Computed values

La4BiTe7 (space group P-4m2) was studied in r2SCAN+rVV10, where its centroid of the occupied Bi 6p PDOS (EF = 0) equals -2.61 eV, its 5s orbital population per Te atom (occupied states) equals 1.7, its centroid of the occupied Te 5s PDOS (EF = 0) equals -11.30 eV, its 5p orbital population per Te atom (occupied states) equals 4.3 and its centroid of the occupied Te 5p PDOS (EF = 0) equals -2.97 eV.